Bi2CuPtO6 (P21/c) by r2SCAN+U => Cu-projected spin moment magnitude from a calculation with spin-orbit coupling 0.64 μ_B
CdGa2I2Br2 (C2/m) by r2SCAN+rVV10 => electron occupation of the 4d subshell per cadmium atom 10, barycentre of the filled part of the Cd 4d band referenced to the valence band edge E_v -8.19 eV, electron occupation of the 4s subshell per gallium atom 1.9, barycentre of the filled part of the Ga 4s band referenced to the valence band edge E_v -3.19 eV, electron occupation of the 4p subshell per gallium atom 1.0, electron occupation of the 5p subshell per iodine atom 5.4
LaPdAuAl2 (P4/nmm) by r2SCAN => D(E_F) with spin-orbit interaction 0.68 per eV per atom
HfTi2InN (P4/mmm) by r2SCAN => absorptive part of the interband relative permittivity at 3 eV 17, absorptive part of the interband relative permittivity at 5 eV 7.0
CaYCu2Si4 (Amm2) by r2SCAN => mean Bader basin volume V_Bader of Ca 13.0 Å^3, mean Bader basin volume V_Bader of Y 15.3 Å^3, mean Bader basin volume V_Bader of Cu 15.2 Å^3, mean Bader basin volume V_Bader of Si 19.5 Å^3
Co2Ni (C2/m) by r2SCAN => calculated bandgap 0.00 eV
Rb3(AsF6)Cl2 (C2/m) by r2SCAN => enthalpy of formation -2.45 eV atom⁻¹
Ca4RhZn (C2/c) by r2SCAN => enthalpy of formation -0.27 eV atom⁻¹